First-principles data

| Formula | Space group | Theory | Result |
|---|---|---|---|
| Cs2BaP2O6 | R-3m | DFT-r2SCAN | K/μ 2.78; longitudinal wave velocity 4.36 km s⁻¹; transverse acoustic velocity 2.15 km s⁻¹; average elastic wave velocity v_m 2.42 km s⁻¹; T_Debye 269 K; κ_L,min 0.67 W/m-K |
| Hf3Zr3MnTe2 | P-62m | DFT-r2SCAN | saturation magnetisation μ_0M_s 0.13 T; spin polarisation at the Fermi level 4 % |